First-principles data

According to PBEsol, the (0001) Mo₃TlTe₃ surface (space group P6₃/m) (slab thickness = 9.1 Å) has an E_vac − E_CBM of 4.36 eV.
At the PBE level, the (112̄0) wurtzite GaSb surface (space group P6₃mc) (slab thickness = 8.6 Å) shows an E_vac − E_CBM of 3.62 eV. When GaSb (F-43m) is measured, the electron affinity is 4.06 eV (approximate value).
At the r2SCAN level, the (010) In₂Ga₃As₅ surface (space group Cm) (slab thickness = 6.2 Å) shows an E_vac − E_CBM of 4.60 eV.
At the PBEsol level, the (100) Pb₄SnSe₅ surface (space group I4/mmm) (slab thickness = 4.3 Å) shows an E_vac − E_CBM of 3.37 eV.
According to PBEsol+D3(BJ), the (001) GeSiO₄ surface (space group P2₁) (slab thickness = 7.1 Å) has an E_vac − E_CBM of 5.18 eV.
At the optB88-vdW level, a sheet of berndtite (SnS₂) (space group P3̄m1) (layer count 1) shows an E_vac − E_CBM of 5.36 eV. Experimentally, SnS2 (P-3m1) has an electron affinity of 4.16 eV (single crystal, 300 K, slight surface contamination, possible band bending, XPS and IPES).
At the PBE level, the (112̄0) LaYO₃ surface (space group P3m1) (slab thickness = 5.7 Å) shows an E_vac − E_CBM of 1.41 eV.
At the LDA level, the (100) TlGaSe₂ surface (space group I4/mcm) (slab thickness = 11.7 Å) shows an E_vac − E_CBM of 5.19 eV.
At the TPSS level, the (100) Cd₂ZnS₂Se surface (space group I4̄m2) (slab thickness = 4.1 Å) shows an E_vac − E_CBM of 3.45 eV.
According to r2SCAN+D3(BJ)-ATM, the (112̄0) Hg₂ZnS₂Se surface (space group P3m1) (slab thickness = 4.2 Å) has an E_vac − E_CBM of 4.14 eV.
According to r2SCAN+D3(BJ), a sheet of HfS₃ (space group P2₁/m) (thickness of 3 layers) has an E_vac − E_CBM of 4.75 eV.
At the PBE+D3(BJ) level, the (100) InGaN₂ surface (space group Pmn2₁) (slab thickness = 8.5 Å) shows an E_vac − E_CBM of 4.74 eV.
According to LDA, the (010) double perovskite MgLa₂TiO₆ surface (slab thickness = 8.4 Å) has an E_vac − E_CBM of 3.18 eV.
At the LDA level, a sheet of SnPtS₄ (space group C2/m) (layer count 1) shows an E_vac − E_CBM of 5.15 eV.
At the r2SCAN+D3(BJ) level, a sheet of CdI2-type HfS₂ (layer count 1) shows an E_vac − E_CBM of 5.04 eV.
At the HSE03 level, the (100) surface of Ga3AsSb2 (space group Imm2) (8.6 Å film) shows an E_vac − E_CBM of 3.77 eV.
At the HSE06 level, the point defect S_Se (site 3 of 3) in a sheet of As₂Se₃ (substitution level 1/18) shows an E_vac − E_CBM of 4.49 eV.
According to PBE, the (110) 3C-SiC surface (20.1 Å thick hydrogen-passivated film) has an E_vac − E_CBM of 3.51 eV.
According to PBEsol+D3(BJ), a sheet of In3GaTeSe3 (space group Cm) (1 layer) (remark: doubtful) has an E_vac − E_CBM of 4.38 eV.
According to PBE, the (112̄0) ScCuTe₂ surface (space group P3m1) (slab thickness = 8.5 Å) has an E_vac − E_CBM of 3.95 eV.
According to PBE+D2, the (110) ZrSiO₄ surface (space group F4̄3m) (slab thickness = 11.7 Å) has an E_vac − E_CBM of 4.53 eV.
At the HSE06@PBE level, a sheet of SiMoN₂H₄ (space group Amm2) (layer count 1) shows an E_vac − E_CBM of 3.94 eV.
At the PBE+D3(BJ) level, the (110) CsKSnCl₆ surface (space group F4̄3m) (slab thickness = 14.9 Å) shows an E_vac − E_CBM of 4.71 eV.
At the LDA level, the (001) rutile-type SiO₂ surface (slab thickness = 4.0 Å) shows an E_vac − E_CBM of 4.97 eV. When SiO2 (amorphous) is measured, the electron affinity is 0.9 eV (298 K).